When PaSnBr₆ (C2/m) is calculated with r²SCAN+rVV10, the energy above the convex hull is 30 meV per atom, the cohesive energy per atom is 3.74 eV per atom, the theoretical density is 4.84 g/cc and the ΔH_f (incl. SOC) is -1.330 eV per atom. When La₂Pt₂Au₃ (C2/m) is calculated with r2SCAN meta-GGA, the average La Bader charge is 1.66 e, the average Pt Bader charge is -0.96 e and the average Au Bader charge is -0.46 e. We ran r²SCAN+rVV10 on Cs4VPo4 (P42/nmc) and found that its average volume per atom is 51.2 Å^3/atom. We ran r2SCAN meta-GGA on Y₂AgAu₂ (P4/mbm) and found that its intraband plasma frequency is 4.24 eV, its √⟨v_F²⟩ is 4.88 ×10⁵ m/s, its product of electrical resistivity ρ and carrier mean free path λ is 14.9 ×10⁻¹⁶ Ω m², its minimum plasma frequency is 4.23 eV, its largest principal plasma frequency is 4.25 eV and its ρλ product along the best axis is 14.7 ×10⁻¹⁶ Ω m². When VCr₃Ir₁₂ (P4/mmm) is calculated with r2SCAN meta-GGA, the distance between the nearest chromium and iridium atoms is 2.67 Å, the d_NN(Ir–Ir) is 2.68 Å and the distance between the nearest vanadium and iridium atoms is 2.68 Å. We ran r²SCAN+rVV10 on MnAu2(CN)8·8H2O (P-1) and found that its electron effective mass m* is 3.00 m_e. When Pr5Ru3Al2 (I213) is calculated with r2SCAN meta-GGA, the lightness in the CIE L*a*b* color space is 80, the redness (a*) is -1, the b* coordinate in CIELAB colour space is 0.00 and the chroma C* is 1. We ran r2SCAN meta-GGA on Ca₆Mg₅Zn (Cmmm) and found that its wavelength of the reflectance dip is 630 nm and its R at the reflectance dip is 58 %. When Pt4CuZn5 (P4/mmm) is calculated with r2SCAN meta-GGA, the principal component of the electric field gradient at the copper site is 1.07 ×10²¹ V/m², the copper electric field gradient (EFG) asymmetry parameter is 0.00, the size of the Cu NMR quadrupolar coupling C_Q is 5.70 MHz and the highest Cu NQR frequency is 2.85 MHz. When BaAg₂SnTeSe₃ (P1) is calculated with r²SCAN+rVV10, the computed direct band gap is 0.38 eV and the computed band gap with SOC is 0.40 eV. When Ca₆CrN₅ (P6₃/mcm) is calculated with r2SCAN meta-GGA, the largest magnetic moment from the spin density integrated over an atomic sphere is 0.77 μB. We ran r2SCAN meta-GGA on LiBeB₁₄ (Imma) and found that its unscreened Drude ħω_p is 2.33 eV, its minimum Drude plasma frequency over polarization directions is 1.85 eV, its percentage of solar radiation absorbed by an opaque slab is 69 %, its visible light transmittance of a 10 nm film is 81 %, its bandwidth of hyperbolic dispersion is 0.00 eV and its mean imaginary part of the interband dielectric function from 800 to 2500 nm is 11. We ran r2SCAN meta-GGA on ZrFeAs (I4/mmm) and found that its mean imaginary part of the interband dielectric function from 800 to 2500 nm is 29. We ran r2SCAN meta-GGA on RbTlW2O8 (P-3m1) and found that its r2SCAN band gap before spin-orbit correction is 3.75 eV. When CrV(P2O7)2 (P1) is calculated with r²SCAN+U, the dE_g/dP is -13.9 meV/GPa, the computed V(dE_g/dV) is 0.86 eV, the computed derivative of the smallest direct gap with respect to ln V is 2.10 eV, the logarithmic volume derivative of the magnetic moment is -0.01 and the B is 62.3 GPa. When TaNbPd6 (Pmm2) is calculated with r2SCAN meta-GGA, the elastic modulus c11 is 362 GPa, the elastic modulus c12 is 135 GPa, the elastic modulus c13 is 158 GPa, the elastic modulus c22 is 376 GPa, the elastic modulus c23 is 152 GPa and the elastic modulus c33 is 348 GPa. We ran HSE06 hybrid DFT on CdIrTeO₆ (P-31c) and found that its computed E_g is 1.48 eV. When Rb₂PbGeBr₆ (P2₁/c) is calculated with r²SCAN+rVV10, the Ge 4s-band center vs. VBM (occupied states) is -6.76 eV, the n(Ge 4p) per atom summed over filled states is 1.6, the n(Br 4p) per atom summed over filled states is 5.5 and the Br 4p-band center vs. VBM (occupied states) is -2.61 eV. When K3PmTm2O6 (C2/m) is calculated with r²SCAN shifted to the HSE06 gap, the index of refraction at 589 nm for light polarized perpendicular to the ab-plane is 1.78, the refractive index n_a at 589 nm is 1.86 and the refractive index at 589 nm for light polarized along b is 1.86. When Fr₂Mg₃F₈ (C2/m) is calculated with HSE06 hybrid DFT, the computed direct band gap is 7.35 eV, the computed band gap with SOC is 7.04 eV and the computed min. direct gap (incl. SOC) is 7.04 eV. We ran r2SCAN meta-GGA on Pt₇InSn₂Bi₂ (I4/mmm) and found that its (ρλ)_max (worst transport axis) is 28.9 ×10⁻¹⁶ Ω m². We ran r²SCAN+U on beta-Co2As2O7 (C2/m) and found that its n(O 2p) per atom summed over filled states is 5.1 and its O 2p-band center vs. VBM (occupied states) is -3.35 eV. We ran r²SCAN+rVV10 on K₃CmBr₆ (P2₁/c) and found that its magnitude of the Cm spin magnetic moment with spin-orbit coupling is 6.58 μB and its net spin magnetisation including spin-orbit coupling is 6.84 μB per formula unit. We ran r2SCAN meta-GGA on Mn₂Pd₄AlSn (R-3m) and found that its intraband plasma frequency is 5.80 eV, its √⟨v_F²⟩ is 7.69 ×10⁵ m/s, its product of electrical resistivity ρ and carrier mean free path λ is 12.0 ×10⁻¹⁶ Ω m², its minimum plasma frequency is 5.45 eV, its largest principal plasma frequency is 5.97 eV and its ρλ product along the best axis is 11.3 ×10⁻¹⁶ Ω m². When Ni₂IrPdAl₄ (R-3m) is calculated with r2SCAN meta-GGA, the bulk modulus B is 189 GPa. We ran r2SCAN meta-GGA on Ra2CuO3 (Immm) and found that its magnetic transition temperature from mean-field theory (MFT) is 396 K, its paramagnetic Curie–Weiss temperature is -284 K, its bandwidth of spin-wave excitations is 492 meV and its maximum magnon velocity v_max is 310 km s⁻¹. When C₁₁H₁₇N₅S₂ (P-1) is calculated with r²SCAN+rVV10, the elastic modulus c45 is -0.5 GPa, the elastic modulus c46 is 0.7 GPa and the elastic modulus c56 is 0.9 GPa. When SrAg₂SiSe₂S₂ (C2) is calculated with r2SCAN meta-GGA, the principal component of the electric field gradient at the silver site is -11.7 ×10²¹ V/m², the silver electric field gradient (EFG) asymmetry parameter is 0.90, the principal component of the electric field gradient at the strontium site is -3.60 ×10²¹ V/m², the strontium electric field gradient (EFG) asymmetry parameter is 0.02, the size of the Sr NMR quadrupolar coupling C_Q is 26.5 MHz and the highest Sr NQR frequency is 4.42 MHz. We ran r²SCAN shifted to the HSE06 gap on Li4GaSbO6 (C2) and found that its long-wavelength refractive index is 1.80, its high-frequency dielectric constant is 3.22, its index of refraction at 589 nm is 1.82, its long-wavelength birefringence is 0.035, its Δn(589 nm) is 0.036 and its ν_d is 53. When Sb₁₆Te₃ (R-3m) is calculated with r²SCAN+rVV10, the bulk modulus B is 39 GPa. We ran r2SCAN meta-GGA on the 119Sn nuclear gamma resonance (NGR) spectrum of Li₂CoSnS₄ (Pc) and found that its Sn Mössbauer isomer shift with respect to CaSnO₃ or SnO₂ is 1.38 mm/s, its ΔE_Q(Sn) is 0.06 mm/s, its principal component of the electric field gradient at the tin site is -0.74 ×10²¹ V/m² and its tin electric field gradient (EFG) asymmetry parameter is 0.20. When Sr2Au3ZnGe4 (P-4m2) is calculated with r2SCAN meta-GGA, the imaginary part of the dielectric constant due to interband transitions at 0.5 eV is 86, the imaginary part of the dielectric constant due to interband transitions at 0.75 eV is 36, the imaginary part of the dielectric constant due to interband transitions at 1 eV is 24, the imaginary part of the dielectric constant due to interband transitions at 1.25 eV is 20, the imaginary part of the dielectric constant due to interband transitions at 1.5 eV is 16 and the imaginary part of the dielectric constant due to interband transitions at 2 eV is 11.